Simulation summary

1. Mg3Y3Au2Ga (space group P-62m), neutral Ga interstitial, 27-atom cell: r2SCAN largest shift of a host atom 0.803 Å
2. K<sub>3</sub>TiTa<sub>2</sub>O<sub>9</sub> (space group P-3m1, no. 164), neutral O self-interstitial, 30 atoms per supercell: r2SCAN largest shift of a host atom 0.528 Å